First-principles data

PBE predicts that CsLi2AuS2 in No. 12 has an average distance from Li to its 2 nearest neighbors of 2.301 Å.
PBE predicts that ordered Cs0.5Li0.5AuS in No. 12 has an average distance from Li to its 2 nearest neighbors of 2.360 Å.